Calculated properties

We ran r2SCAN+rVV10//rev-vdW-DF2 on the decomposition of adsorbed BOC(CF3)(CHC(CF3)(O)) to adsorbed hexafluoroacetylacetonate and an adsorbed boron atom on Ir(100) (hfac: hexafluoroacetylacetonate) (remark: the same calculation in rev-vdW-DF2 missed its lab check) and found that its E_a from the adsorbed reactant is 1.09 eV.
When the elementary step AlH2(CH2CHCH2)* + * → AlH(CH2CHCH2)* + H* on Ni2Al3(10-11) with Al termination is calculated with rev-vdW-DF2 (remark: this method missed its lab check; the barrier may be too low, as DFT didn't follow the whole path), the E_a from the adsorbed reactant is 0.57 eV and the transition-state energy relative to the gas-phase reactant is -2.09 eV.
We ran RPBE//rev-vdW-DF2 on the reaction Rh(EtCp)(CO)2* → Rh(EtCp)(CO)* + CO* on Rh(111) precovered with 7.6 CO per nm² (periodic surface cell of 1.57 square nanometres) and found that its E_a from the adsorbed reactant is 0.07 eV and its change in apparent activation energy relative to the clean surface, both measured from the gas phase is 1.18 eV.
We ran rev-vdW-DF2 on the reaction Ti(cyclo[CCHCHCHCH])(CH3)2(Cp)* → Ti(CH3)2(Cp)* + cyclo[CCHCHCHCH]* on Si-terminated C49-TiSi2(021) (axes a < c < b) (remark: this method missed its lab check; DFT didn't follow the whole path) and found that its E_a from the adsorbed reactant is 1.13 eV.
We ran rev-vdW-DF2 on the loss of one H atom from adsorbed CH2NCH2 to the Pt(111) surface, leaving CH2NCH* and H* (remark: this method missed its lab check) and found that its E_a from the adsorbed reactant is 0.78 eV.
When *CH3CH2OH → *CH2CH2OH + *H on Mo(110) predosed with iodine to 5.3 atoms nm⁻² (periodic surface cell of 1.12 square nanometres) is calculated with RPBE//rev-vdW-DF2 (remark: the layer rearranges into a higher form than its reference, and a lower one may exist; the barrier may be too high, as the path starts above the reactants' lowest state; the reactant is unbound in this method, so this means little), the E_a from the adsorbed reactant is 1.72 eV.
When the reaction Al(N(CH3)2)3* → Al(N(CH3)2)2* + N(CH3)2* on Al/Sc-terminated Al3Sc(111) precovered with 2.0 (MeCp) per nm² (periodic surface cell of 2.03 square nanometres) is calculated with rev-vdW-DF2 (remark: this method missed its lab check on clean surfaces' barriers; the surface itself rearranges), the E_a from the adsorbed reactant is 0.50 eV, the transition-state energy relative to the gas-phase reactant is -0.95 eV and the change in apparent activation energy relative to the clean surface, both measured from the gas phase is 0.59 eV.
We ran r2SCAN+rVV10//rev-vdW-DF2 on the reaction MoOCl4* → MoCl4* + O* on Si-terminated tetragonal MoSi2(112) precovered with 7.3 H per nm² (1.24 nm² cell) (remark: the same calculation in rev-vdW-DF2 missed its lab check on clean surfaces' barriers; the layer rearranges into a higher form than its reference, and a lower one may exist; the barrier may be too high, as the path starts above the reactants' lowest state; the surface itself rearranges) and found that its E_a from the adsorbed reactant is 1.01 eV.
When the reaction Al(iPr-amd)* → Al* + iPr-amd* on Al/Cu-terminated θ-CuAl2(101) (iPr-amd: N,N'-diisopropylacetamidinate) is calculated with rev-vdW-DF2 (remark: this method missed its lab check; the saddle has no imaginary mode on a rigid slab; the surface itself rearranges), the E_a from the adsorbed reactant is 0.57 eV.
We ran rev-vdW-DF2 on the reaction Al(Me-amd)* → Al* + Me-amd* on Al-terminated NiAl(100) (Me-amd: N,N'-dimethylacetamidinate) (remark: this method missed its lab check) and found that its E_a from the adsorbed reactant is 0.70 eV.
When the reaction SiH2Cl2* → SiH2Cl* + Cl* on Ni-terminated δ-Ni2Si(100) (axes b < a < c) precovered with 5.7 CO per nm² (1.05 nm² cell) is calculated with optB88-vdW//rev-vdW-DF2 (remark: the same calculation in rev-vdW-DF2 missed its lab check on clean surfaces' barriers; the layer rearranges into a higher form than its reference, and a lower one may exist; an adsorbed state may be short-lived; the barrier may be too high, as the path starts above the reactants' lowest state; the saddle has no imaginary mode on a rigid slab; the barrier may be too low, as DFT didn't follow the whole path), the E_a from the adsorbed reactant is 0.90 eV.
When the dissociation of adsorbed COH into adsorbed CO and H on the Al/Ru-terminated RuAl(110) surface is calculated with rev-vdW-DF2 (remark: this method missed its lab check), the E_a from the adsorbed reactant is 0.86 eV.
We ran r2SCAN+rVV10//rev-vdW-DF2 on the dissociation of adsorbed SiFCH3 into adsorbed SiCH3 and F on the Co/Si-terminated CoSi2(110) surface (remark: the same calculation in rev-vdW-DF2 missed its lab check) and found that its E_a from the adsorbed reactant is 0.67 eV.
We ran optB88-vdW//rev-vdW-DF2 on the reaction Ni(iPr-dad)2* → Ni(CH3CH(CH3)NCHCHNC(CH3)CH3)(iPr-dad)* + H* on Ni/Si-terminated NiSi(111) precovered with 1.3 N(CH3)2 per nm² (1.54 nm² cell, iPr-dad: 1,4-diisopropyl-1,4-diazabutadiene) (remark: the same calculation in rev-vdW-DF2 missed its lab check on clean surfaces' barriers) and found that its E_a from the adsorbed reactant is 0.92 eV and its change in apparent activation energy relative to the clean surface, both measured from the gas phase is 0.47 eV.
We ran r2SCAN+rVV10//rev-vdW-DF2 on the dissociation of adsorbed Rh(CH2CHCH2)(CO)2 into adsorbed Rh(CH2CHCH)(CO)2 and H on C2H5-precovered Al/Rh-terminated RhAl(110) (4.0 C2H5/nm²) (periodic surface cell of 1.01 square nanometres) (remark: the same calculation in rev-vdW-DF2 missed its lab check on clean surfaces' barriers; the layer rearranges into a higher form than its reference, and a lower one may exist; the barrier may be too high, as the path starts above the reactants' lowest state) and found that its E_a from the adsorbed reactant is 1.46 eV.
We ran r2SCAN+rVV10//rev-vdW-DF2 on the reaction Ru(C2H5)Cp(CO)* → Ru(C2H5)(CO)* + (Cp)* on Ru(10-11) (remark: the same calculation in rev-vdW-DF2 missed its lab check; a bond is so stretched that an adsorbate may be little more than its pieces; only an estimate, as no saddle converged) and found that its E_a from the adsorbed reactant is 0.12 eV.
We ran RPBE//rev-vdW-DF2 on the elementary step SiBr3* + * → SiBr2* + Br* on Mo5Si3(110) with Si termination (remark: further bonds break past the saddle) and found that its E_a from the adsorbed reactant is 0.10 eV.
When the reaction SiH3Cl* → SiH2Cl* + H* on Si-terminated NiSi2(111) precovered with 7.8 CO per nm² (1.15 nm² cell) is calculated with r2SCAN+rVV10//rev-vdW-DF2 (remark: the same calculation in rev-vdW-DF2 missed its lab check on clean surfaces' barriers; the surface itself rearranges; the layer rearranges into a lower form than its reference; an adsorbed state may be short-lived; the layer has a lower arrangement that the search missed; counts from the reactant's rearranged layer; the layer is metastable), the E_a from the adsorbed reactant is 1.00 eV.
When MoBr4(ads) → MoBr3(ads) + Br(ads) on Mo3Si(110) (Si termination, I precoverage 5.9 nm⁻²) (periodic surface cell of 1.35 square nanometres) is calculated with RPBE//rev-vdW-DF2 (remark: an adsorbed state may be short-lived; the reactant is unbound in this method, so this means little), the E_a from the adsorbed reactant is 1.33 eV.
When cyclo[C(CH3)(SiH2)CHCHCHCH]* splitting into cyclo[C(CH3)(SiH)CHCHCHCH]* and H* on Si-terminated HfSi(210) (lattice axes b < c < a) is calculated with rev-vdW-DF2 (remark: this method missed its lab check), the E_a from the adsorbed reactant is 0.41 eV.
When the surface reaction SiH3N(CH3)2(ad) → N(CH3)2(ad) + SiH3(ad) on Si-terminated NbSi2(10-12) after deposition of 13.7 Si atoms/nm² (periodic surface cell of 1.53 square nanometres) is calculated with optB88-vdW//rev-vdW-DF2 (remark: the same calculation in rev-vdW-DF2 missed its lab check on clean surfaces' barriers; the surface itself rearranges; the layer has a lower arrangement that the search missed), the E_a from the adsorbed reactant is 0.56 eV.
When the SiHCl3* → SiHCl2* + Cl* elementary reaction on Si-terminated ZrSi2 ((021) facet, axes c < a < b) is calculated with rev-vdW-DF2 (remark: this method missed its lab check; the saddle is mainly another motion than the bond's breaking), the E_a from the adsorbed reactant is 0.30 eV and the transition-state energy relative to the gas-phase reactant is -0.09 eV.
When the reaction Co(Me-amd)2* → Co(CH3NC(CH3)NCH2)(Me-amd)* + H* on Co/Si-terminated CoSi(100) precovered with 2.6 N(CH3)2 per nm² (1.56 nm² cell, Me-amd: N,N'-dimethylacetamidinate) is calculated with rev-vdW-DF2 (remark: this method missed its lab check on clean surfaces' barriers), the E_a from the adsorbed reactant is 1.03 eV and the transition-state energy relative to the gas-phase reactant is -1.69 eV.
We ran RPBE//rev-vdW-DF2 on the surface reaction AlH3Br* → AlH3* + Br* on aluminum-terminated D023-ZrAl3(110) and found that its E_a from the adsorbed reactant is 0.12 eV.